At the rev-vdW-DF2 level, the reaction CH2CHC(O)CHCHCHC* + O* → CH2CHC(O)CHCCHC* + OH* on the Ni(111) surface (remark: not checked against measurements; close to its periodic image, so may depend on the cell's size) shows an energy of reaction with all species adsorbed separately of 0.40 eV.

According to HSE06-D3(BJ)//r2SCAN+rVV10, the etch reaction MgF2(s) + CH3OH(g) → MgF(OCH3)(g) + HF(g) of bulk crystalline MgF2 [P42/mnm] (remark: only r2SCAN+rVV10 has a lab check's verdict) has a ΔE_overall per atom removed of 4.87 eV.